amorphous HfO<sub>2</sub> bearing 6.7 fluorine atoms per square nanometer, surface F atom (bonded to Hf; accepting an H bond from O; 1.5 Å below the adsorbate-free surface's top heavy atom) beside intact adsorbed acetic acid, coverage = 0.84/nm2
functional: PBEsol ΔSCF on r2SCAN+rVV10 geometries
remark: its lab check passed, but had no case like this; one small patch, and a learned potential made the glass; the surface is metastable, as it has a lower form; at best metastable, as a reacted form is lower; a bond of the surface opens
F 1s binding energy (referenced to the vacuum level of the adsorbate-free surface, calibrated to one measured line): 690.93 eV